Simulation summary

- C4H2CoN2O5S [P21]: r²SCAN+rVV10 shifted to the HSE06 gap static refractive index n(0) 1.87, ε∞ 3.48, n at 589 nm 1.93, optical birefringence (λ → ∞) 0.203, Δn at 589 nm 0.249, V-number 17
- NbCa7Si2N9 [P21/m]: r²SCAN shifted to the HSE06 gap static refractive index n(0) 2.26, ε∞ 5.10, n at 589 nm 2.36, optical birefringence (λ → ∞) 0.062, Δn at 589 nm 0.099, V-number 16
- CeCaNa2Se4 [P2/m]: r²SCAN+rVV10 shifted to the HSE06 gap static refractive index n(0) 2.41, ε∞ 5.80, n at 589 nm 2.83, optical birefringence (λ → ∞) 0.219, Δn at 589 nm 0.414, photon energy at which the direct absorption coefficient reaches 1 μm⁻¹ 2.14 eV
- MgMnV4O12 [C2]: r²SCAN+U shifted to the HSE06 gap static refractive index n(0) 2.08, ε∞ 4.32, n at 589 nm 2.18, optical birefringence (λ → ∞) 0.200, Δn at 589 nm 0.241, V-number 13
- PuAc2K3Se6 [C2/m]: r²SCAN+rVV10 shifted to the HSE06 gap static refractive index n(0) 2.07, ε∞ 4.29, n at 589 nm 2.14, optical birefringence (λ → ∞) 0.111, Δn at 589 nm 0.133, V-number 21
- Na3Fe2(PO4)3 [C2/c]: r²SCAN+U shifted to the HSE06 gap static refractive index n(0) 1.71, ε∞ 2.92, n at 589 nm 1.75, optical birefringence (λ → ∞) 0.032, Δn at 589 nm 0.039, V-number 22
- MoSr2Na3O6 [C2/m]: r²SCAN+U shifted to the HSE06 gap static refractive index n(0) 1.95, ε∞ 3.81, n at 589 nm 2.01, optical birefringence (λ → ∞) 0.085, Δn at 589 nm 0.070, photon energy at which the direct absorption coefficient reaches 1 μm⁻¹ 3.28 eV
- paracostibite cobalt antimony sulfide: r²SCAN shifted to the HSE06 gap static refractive index n(0) 4.14, ε∞ 17.1, n at 589 nm 5.60, optical birefringence (λ → ∞) 0.052, Δn at 589 nm 0.746, photon energy at which the direct absorption coefficient reaches 1 μm⁻¹ 1.56 eV
- KAtBr2 [R-3m]: r²SCAN shifted to the HSE06 gap+SOC static refractive index n(0) 1.79, ε∞ 3.21, n at 589 nm 1.88, optical birefringence (λ → ∞) 0.574, Δn at 589 nm 0.701, photon energy at which the direct absorption coefficient reaches 1 μm⁻¹ 2.68 eV
- KTP-type thallium titanyl phosphate: r²SCAN shifted to the HSE06 gap static refractive index n(0) 2.02, ε∞ 4.09, n at 589 nm 2.09, optical birefringence (λ → ∞) 0.053, Δn at 589 nm 0.064, V-number 21
- SrBaH3Br [P3m1]: r²SCAN shifted to the HSE06 gap static refractive index n(0) 1.97, ε∞ 3.89, n at 589 nm 2.05, optical birefringence (λ → ∞) 0.055, Δn at 589 nm 0.077, V-number 16
- Cr4O2SeS [Pm]: r²SCAN shifted to the HSE06 gap static refractive index n(0) 2.97, ε∞ 8.83, n at 589 nm 3.84, optical birefringence (λ → ∞) 0.199, Δn at 589 nm 1.011, photon energy at which the direct absorption coefficient reaches 1 μm⁻¹ 2.10 eV
- KLiSO4 [Pna21]: r²SCAN shifted to the HSE06 gap static refractive index n(0) 1.51, ε∞ 2.28, n at 589 nm 1.52, optical birefringence (λ → ∞) 0.004, Δn at 589 nm 0.004, V-number 86; vs lab value: KLiSO4 (II, P63): size of the birefringence 0.0006 (at 546.1 nm); KLiSO4 (hexagonal, P63): refractive index 1.4723 (at 589 nm, in the basal plane)
- VBiCsCl6 [P312]: r²SCAN+U+rVV10 shifted to the HSE06 gap static refractive index n(0) 1.79, ε∞ 3.21, n at 589 nm 1.84, optical birefringence (λ → ∞) 0.040, Δn at 589 nm 0.050, V-number 22
- Fe2CrTi3(PO4)6 [P1]: r²SCAN+U shifted to the HSE06 gap static refractive index n(0) 1.87, ε∞ 3.51, n at 589 nm 1.77, optical birefringence (λ → ∞) 0.193, Δn at 589 nm 0.174, photon energy at which the direct absorption coefficient reaches 1 μm⁻¹ 1.54 eV
- VTaKO5 [C2/c]: r²SCAN+U shifted to the HSE06 gap static refractive index n(0) 2.06, ε∞ 4.26, n at 589 nm 2.20, optical birefringence (λ → ∞) 0.096, Δn at 589 nm 0.207, photon energy at which the direct absorption coefficient reaches 1 μm⁻¹ 2.38 eV
- Pb4FeSb6S14 [P21/c]: r²SCAN shifted to the HSE06 gap static refractive index n(0) 3.00, ε∞ 9.02, n at 589 nm 3.36, optical birefringence (λ → ∞) 0.253, Δn at 589 nm 0.418, photon energy at which the direct absorption coefficient reaches 1 μm⁻¹ 2.44 eV
- C14H18ClN3O4 [P-1]: r²SCAN+rVV10 shifted to the HSE06 gap static refractive index n(0) 1.84, ε∞ 3.38, n at 589 nm 1.95, optical birefringence (λ → ∞) 0.551, Δn at 589 nm 0.725, V-number 8.0
- SrCoP2O8 [C2/m]: r²SCAN+U shifted to the HSE06 gap static refractive index n(0) 2.09, ε∞ 4.36, n at 589 nm 2.42, optical birefringence (λ → ∞) 0.232, Δn at 589 nm 0.646, photon energy at which the direct absorption coefficient reaches 1 μm⁻¹ 2.33 eV
- ReLi3O4 [P2/c]: r²SCAN shifted to the HSE06 gap static refractive index n(0) 2.76, ε∞ 7.62, n at 589 nm 3.41, optical birefringence (λ → ∞) 1.112, Δn at 589 nm 2.229, photon energy at which the direct absorption coefficient reaches 1 μm⁻¹ 1.31 eV
- CuBaO2Cl [Cmcm]: r²SCAN shifted to the HSE06 gap static refractive index n(0) 1.87, ε∞ 3.51, n at 589 nm 1.94, optical birefringence (λ → ∞) 0.378, Δn at 589 nm 0.453, V-number 18
- C11H12N4 [C2/c]: r²SCAN+rVV10 shifted to the HSE06 gap static refractive index n(0) 1.73, ε∞ 3.00, n at 589 nm 1.77, optical birefringence (λ → ∞) 0.315, Δn at 589 nm 0.360, V-number 27
- C11H14Cl2O [P21]: r²SCAN+rVV10 shifted to the HSE06 gap static refractive index n(0) 1.68, ε∞ 2.81, n at 589 nm 1.70, optical birefringence (λ → ∞) 0.122, Δn at 589 nm 0.135, V-number 39
- Co5Ba5O13Cl [C2/m]: r²SCAN+U shifted to the HSE06 gap static refractive index n(0) 2.29, ε∞ 5.25, n at 589 nm 2.50, optical birefringence (λ → ∞) 0.160, Δn at 589 nm 0.181, photon energy at which the direct absorption coefficient reaches 1 μm⁻¹ 1.96 eV
- KMn2PdBr8 [P-1]: r²SCAN+U+rVV10 shifted to the HSE06 gap static refractive index n(0) 2.35, ε∞ 5.52, n at 589 nm 2.16, optical birefringence (λ → ∞) 0.159, Δn at 589 nm 0.467, photon energy at which the direct absorption coefficient reaches 1 μm⁻¹ 1.38 eV
- OsBr3Cl [Cc]: r²SCAN+rVV10 shifted to the HSE06 gap static refractive index n(0) 3.06, ε∞ 9.37, n at 589 nm 2.14, optical birefringence (λ → ∞) 1.163, Δn at 589 nm 1.224, photon energy at which the direct absorption coefficient reaches 1 μm⁻¹ 1.01 eV
- SrP5 [P21]: r²SCAN shifted to the HSE06 gap static refractive index n(0) 3.14, ε∞ 9.88, n at 589 nm 3.48, optical birefringence (λ → ∞) 0.576, Δn at 589 nm 1.164, photon energy at which the direct absorption coefficient reaches 1 μm⁻¹ 1.22 eV
- MoNa2Te4O12 [C2/c]: r²SCAN shifted to the HSE06 gap static refractive index n(0) 2.11, ε∞ 4.45, n at 589 nm 2.19, optical birefringence (λ → ∞) 0.120, Δn at 589 nm 0.143, V-number 19
- InCo2NaF8 [Cmmm]: r²SCAN+U shifted to the HSE06 gap static refractive index n(0) 1.49, ε∞ 2.23, n at 589 nm 1.50, optical birefringence (λ → ∞) 0.033, Δn at 589 nm 0.035, V-number 62
- CsInS2O8 [P-3]: r²SCAN shifted to the HSE06 gap static refractive index n(0) 1.59, ε∞ 2.52, n at 589 nm 1.60, optical birefringence (λ → ∞) 0.017, Δn at 589 nm 0.018, V-number 71
- ScK3Sb2O6 [P-3m1]: r²SCAN shifted to the HSE06 gap static refractive index n(0) 1.90, ε∞ 3.63, n at 589 nm 1.97, optical birefringence (λ → ∞) 0.087, Δn at 589 nm 0.109, V-number 20
- V2O2CN2 [P-3m1]: r²SCAN shifted to the HSE06 gap static refractive index n(0) 2.35, ε∞ 5.52, n at 589 nm 2.46, optical birefringence (λ → ∞) 0.445, Δn at 589 nm 0.502, V-number 15